Relaxed structures from a DFT study of interstitial O near the interface of amorphous HfO2 on monolayer WSe2

They can include metastable forms and reference structures, such as a clean host or a free molecule. Learned potentials proposed many of the starting structures, and made any amorphous part.

A periodic cell (H8Hf50O105Se32W16, charge -1, net moment 1 μB), relaxed in HSE06+D3(BJ):
211
Lattice="13.1978 0 0 0 11.4296 0 0 0 20.1295" pbc="T T T"
Se 1.922 0.57 1.523
Se 5.249 0.601 1.51
Se 8.615 0.581 1.465
Se 11.899 0.589 1.519
Se 0.325 3.427 1.531
Se 3.586 3.408 1.547
Se 6.925 3.43 1.471
Se 10.268 3.424 1.5
Se 5.228 6.279 1.515
Se 8.59 6.313 1.488
Se 11.897 6.276 1.52
Se 0.323 9.137 1.532
Se 3.571 9.146 1.528
Se 6.943 9.159 1.502
Se 10.255 9.15 1.509
Se 1.958 6.279 1.554
W 8.591 2.482 3.12
W 6.933 5.342 3.117
W 10.234 5.333 3.145
W 5.261 8.215 3.131
W 8.587 8.211 3.143
W 3.58 11.04 3.132
W 6.952 11.076 3.116
W 10.246 11.061 3.146
W 1.957 2.46 3.199
W 5.285 2.502 3.159
W 11.878 2.475 3.185
W 0.313 5.324 3.193
W 3.602 5.316 3.183
W 1.964 8.186 3.196
W 11.876 8.18 3.174
W 0.311 11.042 3.196
Se 1.974 0.551 4.844
Se 5.335 0.595 4.772
Se 8.601 0.58 4.774
Se 11.861 0.573 4.842
Se 3.617 3.411 4.836
Se 10.205 3.435 4.807
Se 6.962 3.453 4.769
Se 1.959 6.276 4.84
Se 5.285 6.3 4.762
Se 8.571 6.294 4.777
Se 11.853 6.279 4.836
Se 0.311 9.133 4.848
Se 3.634 9.153 4.82
Se 6.922 9.172 4.778
Se 10.223 9.158 4.812
Se 0.311 3.427 4.85
O 6.326 0.864 6.319
H 5.812 6.717 7.054
H 2.836 5.766 7.172
O 5.445 3.493 7.302
H 8.524 7.079 7.356
H 0.41 0.375 7.537
O 3.542 6.15 7.701
O 0.179 10.876 7.693
O 0.979 2.122 7.785
O 11.009 2.55 7.846
O 6.147 6.381 7.891
O 8.445 7.767 8.023
Hf 6.01 1.715 8.053
O 2.852 9.423 8.209
O 4.037 0.985 8.307
O 13.115 5.08 8.492
O 8.036 1.407 8.586
Hf 12.727 3.201 8.636
O 1.071 7.71 8.569
Hf 5.038 4.738 8.742
O 11.967 8.668 8.941
Hf 2.436 1.934 9.098
O 10.712 6.421 9.074
Hf 3.024 7.564 9.121
Hf 0.689 9.688 9.116
O 6.036 11.228 9.123
O 3.191 3.839 9.157
Hf 4.088 10.537 9.317
Hf 9.964 2.058 9.374
Hf 10.044 8.281 9.361
O 5.025 8.567 9.351
Hf 6.845 7.551 9.489
Hf 12.775 6.72 9.586
O 8.818 3.779 9.658
O 2.123 0.001 9.824
O 5.856 3.056 9.762
O 9.919 11.261 9.758
O 8.159 9.24 9.894
Hf 7.848 11.278 9.944
O 0.88 2.972 10.246
O 6.512 5.626 10.196
O 11.82 1.375 10.267
O 4.061 6.071 10.253
O 11.342 3.676 10.354
Hf 9.956 5.213 10.644
O 1.628 6.258 10.633
O 2.282 9.059 10.638
O 8.855 7.076 10.782
O 13.092 10.601 10.932
Hf 7.332 3.312 11.046
Hf 2.409 4.399 11.011
O 3.21 2.136 11.134
O 8.416 1.461 11.189
O 13.145 8.052 11.225
O 10.533 9.022 11.266
Hf 11.211 11.152 11.345
O 11.614 6.095 11.43
O 4.279 10.783 11.396
O 6.41 7.902 11.604
O 7.098 10.52 11.748
Hf 12.679 2.674 11.813
Hf 5.266 6.104 11.898
Hf 1.73 11.001 11.856
Hf 1.745 7.758 12.146
Hf 8.485 8.789 12.107
O 8.903 4.365 12.163
O 6.303 1.93 12.349
Hf 4.399 1.312 12.447
O 0.92 4.237 12.411
O 3.818 4.692 12.398
O 6.391 4.486 12.516
O 3.842 7.832 12.508
Hf 5.309 9.404 12.627
O 0.777 1.249 12.669
O 11.279 1.284 12.717
Hf 11.734 7.675 12.685
O 9.394 10.679 12.932
Hf 7.661 0.549 13.173
O 1.397 9.501 13.185
O 11.799 3.729 13.345
O 2.963 0.194 13.381
O 0.468 7.082 13.602
O 9.78 8.095 13.567
O 5.613 11.318 13.65
O 7.19 8.961 13.741
O 11.973 9.518 13.736
O 8.589 2.275 13.85
Hf 7.874 4.25 13.944
O 3.692 2.497 14.008
Hf 0.043 5.048 14.128
O 8.017 6.246 14.14
O 5.277 6.327 14.069
O 11.457 6.217 14.181
Hf 10.565 2.409 14.255
Hf 4.297 4.379 14.428
Hf 1.875 1.547 14.476
O 2.723 5.622 14.587
O 4.854 9.022 14.644
Hf 10.298 10.001 14.799
O 0.673 3.12 14.853
O 6.249 3.881 15.08
Hf 6.663 7.561 15.098
Hf 0.386 9.378 15.119
O 7.679 0.003 15.169
O 10.369 0.616 15.229
O 9.625 4.282 15.179
Hf 9.776 6.506 15.199
Hf 3.544 7.321 15.235
O 1.215 11.267 15.464
Hf 5.63 10.769 15.588
O 2.189 8.683 15.777
O 10.205 8.341 16.016
O 11.493 2.609 16.126
O 13.162 5.167 16.144
O 11.955 10.241 16.137
O 5.214 7.122 16.41
O 2.28 2.096 16.495
O 4.227 4 16.545
O 7.964 6.899 16.473
O 6.663 9.386 16.63
O 6.057 1.171 16.699
O 13.105 7.917 16.686
O 4.017 11.113 16.831
O 8.119 2.882 16.914
Hf 0.23 3.228 16.914
Hf 8.262 0.804 17.011
O 2.972 6.588 17.048
Hf 11.399 0.585 17.111
Hf 6.179 3.391 17.069
O 10.18 5.852 17.144
O 9.57 10.654 17.12
Hf 10.097 3.743 17.283
Hf 1.932 0.162 17.417
O 0.071 1.194 17.608
Hf 12.415 6.183 17.843
Hf 1.725 8.013 17.806
Hf 10.643 8.985 17.885
O 9.96 1.686 17.985
O 6.455 5.14 18.04
Hf 3.198 3.13 18.095
O 11.907 4.149 18.156
Hf 4.724 6.457 18.208
Hf 8.135 6.418 18.338
O 1.385 9.951 18.292
O 1.405 3.765 18.39
Hf 5.057 0.527 18.462
O 7.277 0.047 18.591
Hf 7.001 9.421 18.592
O 5.205 2.602 18.674
O 8.818 8.394 18.679
O 3.098 1.146 18.804
O 11.642 10.607 18.757
O 8.986 4.573 18.947
O 0.819 6.632 18.859
O 6.432 7.476 18.918
O 11.36 7.506 18.877
O 3.632 8.069 18.911
H 12.574 10.454 18.973
O 3.594 4.983 19.141
H 4.126 8.902 19.131
H 2.676 5.299 19.225
O 5.203 10.089 19.171
H 8.455 3.983 19.49

A periodic cell (H8Hf50O105Se32W16, charge -2), relaxed in HSE06+D3(BJ):
211
Lattice="13.1978 0 0 0 11.4296 0 0 0 20.1295" pbc="T T T"
Se 8.595 0.591 1.543
Se 6.914 3.44 1.521
Se 10.255 3.442 1.545
Se 5.223 6.302 1.544
Se 8.579 6.336 1.532
Se 1.943 0.582 1.6
Se 5.248 0.617 1.582
Se 11.884 0.6 1.589
Se 0.316 3.441 1.57
Se 3.582 3.416 1.582
Se 1.945 6.317 1.574
Se 11.879 6.311 1.554
Se 0.316 9.171 1.582
Se 3.576 9.195 1.592
Se 6.935 9.189 1.566
Se 10.242 9.183 1.571
W 1.95 2.485 3.248
W 5.27 2.519 3.215
W 8.582 2.504 3.177
W 11.868 2.501 3.234
W 3.582 5.337 3.2
W 0.303 5.353 3.217
W 6.921 5.354 3.156
W 10.223 5.356 3.187
W 1.958 8.214 3.239
W 5.254 8.227 3.179
W 8.58 8.228 3.2
W 11.869 8.207 3.224
W 3.608 11.078 3.244
W 6.931 11.095 3.201
W 10.225 11.081 3.227
W 0.312 11.063 3.26
Se 6.952 3.47 4.819
Se 5.257 6.289 4.776
Se 8.557 6.304 4.824
Se 6.913 9.176 4.838
Se 1.965 0.585 4.912
Se 5.287 0.616 4.869
Se 8.569 0.619 4.862
Se 11.857 0.602 4.902
Se 3.608 3.449 4.878
Se 0.304 3.464 4.889
Se 10.2 3.466 4.856
Se 1.946 6.297 4.866
Se 11.849 6.298 4.874
Se 0.309 9.15 4.903
Se 3.629 9.157 4.883
Se 10.216 9.168 4.876
H 5.445 7.246 6.886
O 5.568 3.613 7.33
H 8.399 7.172 7.413
H 2.669 5.502 7.459
H 0.321 0.321 7.593
O 3.369 6.143 7.63
O 0.961 2.047 7.732
O 5.904 6.901 7.653
O 0.022 10.841 7.74
O 10.923 2.536 7.831
O 8.406 7.858 8.085
O 2.672 9.39 8.199
O 4.159 0.92 8.343
Hf 5.855 2.056 8.507
O 13.086 4.985 8.473
O 0.891 7.671 8.521
O 7.778 1.428 8.58
Hf 12.688 3.096 8.61
Hf 5.072 5.101 8.58
O 6.125 10.286 8.937
Hf 2.436 1.932 9.039
O 3.246 3.792 8.97
O 11.838 8.592 8.975
O 10.645 6.268 9.141
Hf 2.8 7.479 9.138
Hf 0.523 9.624 9.153
Hf 6.583 8.113 9.317
Hf 3.995 10.412 9.289
Hf 9.943 2.058 9.411
Hf 9.978 8.129 9.491
Hf 12.71 6.599 9.602
O 4.581 8.418 9.552
O 2.136 0.042 9.824
O 5.861 3.617 9.801
O 8.779 3.749 9.759
O 9.763 11.37 9.76
O 6.39 6.164 9.887
O 8.248 9.229 10.049
Hf 7.64 11.282 9.984
O 11.85 1.357 10.121
O 0.926 2.938 10.174
O 3.953 5.893 10.21
O 11.346 3.62 10.346
O 5.99 1.253 10.495
O 1.611 6.261 10.571
O 2.142 9.08 10.614
Hf 9.972 5.13 10.803
Hf 2.57 4.345 10.944
O 13.04 10.616 10.938
O 3.29 2.262 11.077
Hf 7.31 3.111 11.096
O 9.116 7.017 11.123
O 13.101 8.033 11.2
O 8.471 1.395 11.327
O 10.563 9.092 11.319
O 4.264 10.701 11.345
Hf 11.146 11.187 11.281
O 11.725 5.99 11.456
O 6.405 8.042 11.548
Hf 5.339 6.166 11.733
Hf 12.758 2.678 11.763
O 7.111 10.523 11.826
Hf 1.734 10.987 11.825
Hf 1.719 7.758 12.133
O 6.677 4.725 12.249
Hf 8.508 8.811 12.171
Hf 4.592 1.324 12.256
O 9.097 4.012 12.287
O 1.034 4.232 12.345
O 3.981 4.667 12.351
O 3.813 7.819 12.447
O 0.8 1.25 12.646
O 11.281 1.342 12.579
Hf 5.288 9.415 12.614
Hf 11.708 7.657 12.672
O 6.45 2.231 12.836
O 9.417 10.665 13.016
O 3.047 0.276 13.211
Hf 7.712 0.56 13.247
O 1.441 9.501 13.181
O 11.915 3.72 13.313
O 0.473 7.088 13.584
O 5.633 11.346 13.614
O 9.798 8.114 13.657
O 7.188 8.93 13.78
O 12.032 9.428 13.799
O 3.762 2.511 13.934
Hf 7.886 4.123 13.904
O 5.301 6.337 13.961
O 8.681 2.156 14.142
Hf 0.129 5.046 14.074
O 8.061 6.148 14.13
Hf 10.652 2.403 14.204
O 11.472 6.186 14.155
Hf 1.977 1.559 14.4
Hf 4.284 4.388 14.374
O 2.707 5.641 14.512
O 4.829 9.034 14.619
O 0.777 3.135 14.819
Hf 10.356 9.95 14.83
Hf 6.689 7.457 15.018
O 10.733 0.551 15.068
O 6.231 3.974 15.058
Hf 0.433 9.354 15.129
O 9.648 4.273 15.189
Hf 9.802 6.472 15.192
Hf 3.566 7.328 15.179
O 7.683 11.374 15.211
O 1.288 11.271 15.405
Hf 5.645 10.745 15.555
O 2.261 8.7 15.771
O 11.533 2.627 16.095
O 13.187 5.154 16.096
O 10.281 8.286 16.076
O 12.042 10.151 16.25
O 5.237 7.072 16.346
O 2.343 2.084 16.462
O 4.221 4.034 16.546
O 7.984 6.915 16.451
O 0.026 7.834 16.625
O 6.067 1.181 16.678
O 6.607 9.383 16.672
O 4.047 11.106 16.813
Hf 0.263 3.232 16.862
O 9.617 10.687 16.95
Hf 11.457 0.584 17.026
Hf 8.249 0.815 17.017
O 8.104 2.9 16.959
Hf 6.167 3.392 17.024
O 3 6.576 17.005
O 10.173 5.85 17.169
Hf 10.114 3.74 17.251
Hf 1.954 0.15 17.363
O 0.114 1.189 17.565
Hf 12.447 6.196 17.788
Hf 1.766 7.991 17.787
O 9.983 1.669 17.898
Hf 10.624 9.025 17.906
O 6.48 5.129 18.018
Hf 3.208 3.119 18.072
O 11.933 4.16 18.113
Hf 4.742 6.415 18.151
Hf 8.156 6.411 18.299
O 1.432 9.935 18.253
Hf 5.058 0.525 18.428
O 1.416 3.747 18.369
O 7.307 0.029 18.59
Hf 6.957 9.397 18.598
O 5.215 2.596 18.657
O 8.81 8.417 18.69
O 3.11 1.13 18.787
O 0.843 6.608 18.84
O 11.438 7.565 18.835
O 11.554 10.691 18.791
O 6.433 7.447 18.913
O 3.666 8.02 18.922
O 9.003 4.575 18.956
H 12.472 10.541 19.048
O 3.604 4.977 19.142
H 2.687 5.297 19.214
H 4.136 8.856 19.159
O 5.197 10.118 19.223
H 8.422 3.977 19.433

A periodic cell (H8Hf50O105Se32W16, charge -2), relaxed in HSE06+D3(BJ):
211
Lattice="13.1978 0 0 0 11.4296 0 0 0 20.1295" pbc="T T T"
Se 6.878 3.465 1.526
Se 5.188 6.329 1.544
Se 8.546 6.358 1.535
Se 1.904 0.61 1.601
Se 5.215 0.641 1.583
Se 8.558 0.62 1.551
Se 11.846 0.626 1.594
Se 3.546 3.439 1.586
Se 0.278 3.466 1.576
Se 10.218 3.464 1.556
Se 1.908 6.34 1.575
Se 11.843 6.335 1.559
Se 0.278 9.197 1.584
Se 3.538 9.225 1.586
Se 6.905 9.216 1.564
Se 10.206 9.209 1.574
W 5.234 2.544 3.218
W 8.542 2.532 3.188
W 11.831 2.525 3.243
W 0.268 5.378 3.222
W 3.546 5.362 3.2
W 6.885 5.38 3.157
W 10.188 5.38 3.192
W 1.924 8.241 3.237
W 11.833 8.232 3.227
W 5.218 8.261 3.173
W 8.544 8.252 3.203
W 3.571 11.105 3.243
W 6.895 11.119 3.205
W 10.189 11.107 3.233
W 1.913 2.511 3.252
W 0.275 11.089 3.263
Se 6.908 3.502 4.83
Se 5.218 6.33 4.768
Se 8.52 6.328 4.824
Se 6.875 9.198 4.841
Se 1.929 0.61 4.915
Se 5.249 0.641 4.87
Se 8.53 0.643 4.869
Se 11.822 0.625 4.909
Se 0.269 3.49 4.895
Se 3.574 3.476 4.88
Se 10.164 3.491 4.865
Se 1.913 6.324 4.867
Se 11.814 6.325 4.878
Se 0.275 9.174 4.903
Se 3.594 9.184 4.88
Se 10.18 9.191 4.879
H 5.592 6.963 6.901
O 5.491 3.401 7.347
H 2.63 5.639 7.392
H 8.506 7.036 7.379
H 0.315 0.347 7.588
O 3.399 6.165 7.638
O 6.011 6.588 7.677
O 0.067 10.847 7.717
O 0.904 2.066 7.758
O 10.904 2.565 7.847
O 8.447 7.743 8.027
O 2.729 9.419 8.201
O 4.013 0.982 8.319
Hf 5.87 1.837 8.525
O 13.083 5.028 8.469
O 0.975 7.682 8.543
Hf 12.655 3.149 8.627
Hf 5.005 4.901 8.58
O 7.898 1.516 8.685
O 6.07 10.937 8.723
O 3.165 3.831 9.006
O 11.893 8.602 8.956
Hf 2.372 1.944 9.072
O 10.676 6.313 9.138
Hf 2.897 7.539 9.14
Hf 0.591 9.65 9.136
Hf 4.058 10.504 9.238
Hf 6.706 7.753 9.343
O 4.834 8.518 9.313
Hf 9.92 2.061 9.419
Hf 10.003 8.168 9.431
Hf 12.735 6.641 9.606
O 2.112 0.02 9.823
O 5.795 3.47 9.793
O 8.772 3.775 9.778
O 9.784 11.334 9.761
O 8.158 9.216 9.921
O 6.43 5.929 9.955
Hf 7.663 11.279 9.976
O 11.838 1.363 10.15
O 0.889 2.976 10.201
O 3.987 5.947 10.212
O 11.339 3.644 10.361
O 6.026 1.256 10.606
O 1.625 6.263 10.591
O 2.207 9.052 10.616
Hf 9.946 5.147 10.795
O 13.052 10.601 10.93
Hf 2.53 4.373 10.96
O 8.989 7.029 10.976
O 3.27 2.238 11.091
Hf 7.292 3.08 11.073
O 13.121 8.036 11.218
O 8.496 1.383 11.348
O 10.535 9.061 11.279
O 4.309 10.687 11.304
Hf 11.158 11.179 11.283
O 11.678 6.029 11.461
O 6.39 7.957 11.527
Hf 12.737 2.677 11.778
Hf 5.324 6.103 11.783
O 7.143 10.467 11.802
Hf 1.741 10.985 11.827
Hf 1.734 7.746 12.135
Hf 8.504 8.78 12.123
Hf 4.602 1.33 12.269
O 9.11 4.042 12.303
O 6.646 4.658 12.277
O 1.019 4.242 12.367
O 3.945 4.65 12.369
O 3.829 7.809 12.437
O 0.81 1.245 12.648
O 11.292 1.326 12.6
Hf 5.304 9.387 12.587
Hf 11.732 7.65 12.696
O 6.491 2.235 12.89
O 9.431 10.639 13.001
O 3.066 0.255 13.208
Hf 7.725 0.539 13.23
O 1.443 9.498 13.177
O 11.919 3.716 13.338
O 0.484 7.098 13.609
O 9.795 8.058 13.6
O 5.654 11.32 13.583
O 7.195 8.877 13.745
O 12.02 9.439 13.791
Hf 7.868 4.053 13.899
O 3.77 2.49 13.953
O 5.28 6.305 13.976
Hf 0.144 5.041 14.101
O 8.043 6.098 14.131
O 8.701 2.118 14.155
Hf 10.666 2.391 14.223
O 11.495 6.177 14.181
Hf 1.979 1.537 14.403
Hf 4.268 4.369 14.409
O 2.693 5.636 14.525
O 4.837 9.018 14.6
O 0.788 3.117 14.829
Hf 10.337 9.943 14.816
Hf 6.691 7.422 15.008
O 10.737 0.53 15.078
O 6.218 3.98 15.083
Hf 0.427 9.333 15.124
O 9.653 4.239 15.196
Hf 9.792 6.434 15.176
Hf 3.565 7.322 15.19
O 7.693 11.34 15.194
O 1.282 11.253 15.405
Hf 5.646 10.728 15.536
O 2.257 8.692 15.777
O 10.256 8.269 16.038
O 11.545 2.605 16.11
O 0.012 5.131 16.122
O 5.239 7.067 16.35
O 12.031 10.119 16.253
O 7.982 6.893 16.444
O 2.337 2.066 16.474
O 4.207 4.014 16.558
O 0.02 7.817 16.629
O 6.071 1.165 16.66
O 6.607 9.377 16.662
O 4.049 11.09 16.797
Hf 0.27 3.204 16.876
O 9.611 10.666 16.949
Hf 11.455 0.559 17.035
Hf 8.249 0.8 17
O 8.101 2.887 16.963
Hf 6.168 3.382 17.035
O 3.002 6.569 17.011
O 10.176 5.833 17.158
Hf 10.114 3.722 17.255
Hf 1.955 0.127 17.365
O 0.115 1.159 17.575
Hf 12.445 6.171 17.797
Hf 1.759 7.976 17.793
O 9.979 1.649 17.893
Hf 10.635 9 17.873
O 6.475 5.119 18.028
Hf 3.206 3.096 18.089
O 11.93 4.141 18.124
Hf 4.744 6.411 18.158
Hf 8.159 6.402 18.295
O 1.431 9.917 18.264
Hf 5.063 0.504 18.413
O 1.413 3.713 18.395
O 7.308 0.021 18.578
Hf 6.968 9.389 18.585
O 5.215 2.572 18.66
O 8.815 8.401 18.671
O 3.115 1.101 18.787
O 0.841 6.591 18.846
O 11.43 7.545 18.83
O 11.543 10.663 18.792
O 6.437 7.442 18.91
O 3.662 8.011 18.93
O 9.004 4.568 18.955
O 3.606 4.965 19.141
H 12.457 10.517 19.063
H 2.689 5.285 19.217
H 4.135 8.847 19.162
O 5.204 10.104 19.214
H 8.424 3.974 19.439

A periodic cell (H8Hf50O105Se32W16, charge +1, net moment 1 μB), relaxed in HSE06+D3(BJ):
211
Lattice="13.1978 0 0 0 11.4296 0 0 0 20.1295" pbc="T T T"
Se 8.786 0.676 1.462
Se 7.082 3.531 1.49
Se 10.418 3.513 1.534
Se 8.742 6.394 1.513
Se 12.05 6.364 1.545
Se 7.1 9.216 1.507
Se 10.41 9.241 1.546
Se 2.093 0.656 1.575
Se 5.399 0.682 1.626
Se 12.057 0.66 1.562
Se 0.479 3.515 1.565
Se 3.725 3.511 1.567
Se 2.108 6.392 1.575
Se 5.376 6.37 1.562
Se 0.478 9.237 1.585
Se 3.727 9.245 1.567
W 7.201 11.112 3.129
W 2.11 2.548 3.243
W 8.73 2.558 3.153
W 12.033 2.554 3.218
W 5.44 2.692 3.192
W 0.474 5.427 3.221
W 3.726 5.404 3.216
W 7.098 5.419 3.156
W 10.38 5.432 3.176
W 2.124 8.283 3.245
W 5.416 8.323 3.17
W 8.738 8.286 3.174
W 12.029 8.254 3.211
W 3.685 11.089 3.241
W 10.373 11.165 3.189
W 0.489 11.148 3.254
Se 5.502 0.674 4.609
Se 8.744 0.681 4.844
Se 10.358 3.526 4.833
Se 7.124 3.552 4.834
Se 5.429 6.388 4.781
Se 8.727 6.379 4.817
Se 7.094 9.244 4.823
Se 10.376 9.242 4.844
Se 2.109 0.662 4.935
Se 12.007 0.661 4.885
Se 0.458 3.526 4.884
Se 3.757 3.523 4.885
Se 2.102 6.373 4.882
Se 12.007 6.36 4.876
Se 0.457 9.219 4.894
Se 3.789 9.21 4.905
O 5.804 0.609 6.258
H 5.727 6.687 7.078
O 5.431 3.446 7.258
H 2.697 5.597 7.376
H 8.475 6.981 7.38
H 0.341 0.348 7.569
O 3.473 6.076 7.681
O 0.123 10.839 7.675
O 0.901 2.099 7.777
O 10.95 2.505 7.829
O 6.075 6.323 7.896
Hf 5.92 1.679 8.05
O 8.37 7.712 7.995
O 2.799 9.39 8.178
O 3.96 0.976 8.344
O 7.945 1.342 8.476
O 13.057 5.06 8.45
Hf 12.649 3.189 8.636
O 1.015 7.681 8.554
Hf 4.972 4.688 8.739
O 11.904 8.633 8.913
O 10.642 6.394 9.027
O 5.969 11.175 9.05
Hf 2.347 1.906 9.111
O 3.122 3.812 9.147
Hf 2.976 7.534 9.109
Hf 0.618 9.651 9.118
Hf 9.974 8.257 9.33
O 4.968 8.53 9.323
Hf 4.02 10.499 9.304
Hf 9.881 2.017 9.354
Hf 6.787 7.495 9.487
O 8.743 3.74 9.611
Hf 12.705 6.695 9.56
O 5.777 2.95 9.709
O 9.842 11.216 9.729
O 8.078 9.199 9.848
O 2.043 11.4 9.818
Hf 7.776 11.233 9.896
O 0.793 2.94 10.245
O 6.462 5.512 10.193
O 4.042 6.053 10.219
O 11.699 1.353 10.305
O 11.278 3.662 10.329
Hf 9.886 5.186 10.594
O 1.595 6.234 10.616
O 2.234 9.036 10.61
O 8.771 7.043 10.735
O 13.012 10.584 10.929
Hf 7.25 3.317 11.016
Hf 2.329 4.362 11.024
O 8.348 1.448 11.108
O 3.128 2.128 11.137
O 13.094 8.031 11.193
O 10.459 8.986 11.232
O 11.532 6.089 11.388
O 4.239 10.761 11.371
Hf 11.12 11.114 11.356
O 6.349 7.857 11.577
O 7.054 10.49 11.711
Hf 12.596 2.646 11.825
Hf 1.647 11.005 11.844
Hf 5.198 6.073 11.894
O 8.813 4.351 12.109
Hf 1.692 7.735 12.121
Hf 8.422 8.751 12.079
O 6.252 1.903 12.301
Hf 4.349 1.283 12.418
O 0.844 4.219 12.409
O 3.73 4.697 12.4
O 6.293 4.44 12.534
O 3.785 7.809 12.476
Hf 5.244 9.37 12.607
O 0.719 1.245 12.676
Hf 11.676 7.654 12.659
O 11.234 1.23 12.775
O 9.352 10.668 12.898
Hf 7.611 0.529 13.126
O 1.333 9.493 13.173
O 2.906 0.181 13.355
O 11.741 3.701 13.358
O 9.72 8.068 13.529
O 0.425 7.048 13.575
O 5.569 11.297 13.619
O 7.114 8.93 13.705
O 11.901 9.509 13.693
O 8.538 2.254 13.803
Hf 7.838 4.233 13.917
O 3.669 2.477 13.988
Hf 13.184 5.034 14.14
O 7.973 6.228 14.103
O 5.22 6.316 14.06
O 11.413 6.199 14.155
Hf 10.503 2.387 14.276
Hf 4.292 4.354 14.42
Hf 1.853 1.552 14.464
O 2.708 5.579 14.64
O 4.776 9.002 14.634
Hf 10.23 10.02 14.782
O 0.653 3.128 14.87
O 6.244 3.879 15.089
Hf 6.616 7.533 15.075
Hf 0.334 9.431 15.062
O 7.667 11.351 15.115
O 9.582 4.257 15.159
Hf 9.733 6.497 15.169
O 10.175 0.646 15.342
Hf 3.483 7.287 15.265
O 1.218 11.25 15.457
Hf 5.615 10.737 15.55
O 2.018 8.573 15.792
O 10.165 8.349 15.956
O 11.918 10.324 16.034
O 11.48 2.589 16.128
O 13.114 5.19 16.174
O 7.937 6.871 16.434
O 5.18 7.097 16.408
O 2.276 2.076 16.487
O 4.231 3.966 16.536
O 6.065 1.139 16.645
O 6.653 9.349 16.588
O 4.013 11.071 16.825
Hf 8.307 0.769 16.928
O 8.127 2.847 16.905
Hf 0.217 3.226 16.922
O 12.862 8.022 16.882
Hf 6.192 3.385 17.071
O 10.163 5.836 17.121
O 2.947 6.609 17.108
Hf 11.385 0.571 17.164
O 9.607 10.595 17.214
Hf 10.079 3.716 17.281
Hf 1.938 0.159 17.414
O 0.074 1.191 17.616
Hf 1.666 8.014 17.849
Hf 10.803 8.904 17.808
Hf 12.36 6.134 17.925
O 9.959 1.681 18.022
O 6.451 5.135 18.048
Hf 3.211 3.111 18.075
O 11.884 4.107 18.192
Hf 4.737 6.48 18.225
Hf 8.169 6.426 18.298
O 1.385 9.961 18.332
Hf 5.088 0.495 18.407
O 1.421 3.764 18.382
O 7.305 0.043 18.535
Hf 7.084 9.421 18.52
O 8.859 8.361 18.626
O 5.224 2.566 18.669
O 11.766 10.53 18.721
O 3.118 1.129 18.796
O 0.789 6.625 18.911
O 6.457 7.491 18.914
H 12.721 10.394 18.857
O 8.986 4.568 18.958
O 11.253 7.404 18.97
O 3.608 8.086 18.962
O 3.622 4.972 19.149
H 4.122 8.914 19.143
H 2.698 5.28 19.187
O 5.281 10.099 19.202
H 8.399 3.977 19.437
